DFT results

r2SCAN+rVV10 predicts that LiInSnSe$_4$ [I$\bar{4}$] has an electron effective mass of 0.27 electron masses.

r²SCAN predicts that Na3CeSc2S6 [C2/m] has an electron effective mass of 0.91 electron masses.

r2SCAN+rVV10 predicts that Ca$_2$PdCl$_8$ [C2/m] has an electron effective mass of 1.30 electron masses.

r2SCAN+U+rVV10 gives Fe$_2$H$_2$Br$_7$ [P1] an electron effective mass of 31.00 electron masses.

r2SCAN+rVV10 gives KInGa$_2$Br$_8$ [P$\bar{3}$] an electron effective mass of 0.48 electron masses.

r²SCAN predicts that Na$_3$Ca$_2$SbS$_6$ [C2/m] has an electron effective mass of 0.72 electron masses.

r²SCAN predicts that La5YN6 [C2/m] has an electron effective mass of 0.26 electron masses.

r2SCAN+rVV10 predicts that Cs2MgPu2S6 [C2/m] has an electron effective mass of 14.00 electron masses.

r²SCAN predicts that CaAl$_2$O(BO$_3$)$_2$ [R32] has an electron effective mass of 0.55 electron masses.

r²SCAN predicts that Ba$_2$Nb$_2$TeO$_{10}$ [Pbca] has an electron effective mass of 2.30 electron masses.

r2SCAN+rVV10 predicts that FrK$_2$Br$_3$ [P$\bar{3}$m1] has an electron effective mass of 0.40 electron masses.

r2SCAN+rVV10 gives BaSrSiSe$_4$ [P2$_1$/m] an electron effective mass of 0.57 electron masses.

r²SCAN predicts that ordered Mg$_{0.5}$Cd$_{0.5}$S [R$\bar{3}$m] has an electron effective mass of 0.31 electron masses.

r2SCAN+rVV10 gives Ba$_2$GdGaS$_5$ [P$\bar{1}$] an electron effective mass of 0.64 electron masses.

r2SCAN+U+rVV10 predicts that TlCoCrCl$_6$ [C2] has an electron effective mass of 3.30 electron masses.

r2SCAN+rVV10 predicts that Tl₂Cu₂USe₄ [No. 12] has an electron effective mass of 2.80 electron masses.

r2SCAN+U gives lepidocrocite (FeO$_2$H) [Cmcm] an electron effective mass of 3.30 electron masses.

r2SCAN+rVV10 predicts that KPaS$_3$ [R$\bar{3}$] has an electron effective mass of 24.00 electron masses.

r²SCAN gives PbPd(BO3)2 [R-3] an electron effective mass of 2.80 electron masses.

r2SCAN+U predicts that LaVF$_6$ [Fm$\bar{3}$m] has an electron effective mass of 8.30 electron masses.

r2SCAN+U predicts that ErMn$_2$O$_5$ [Pbam] has an electron effective mass of 4.30 electron masses.

r²SCAN gives RaTa$_2$O$_6$ [Pbam] an electron effective mass of 1.30 electron masses.

r²SCAN gives InPaGe2O8 [I-4m2] an electron effective mass of 4.10 electron masses.

r²SCAN gives Ba2PdH6 [Cmce] an electron effective mass of 0.52 electron masses.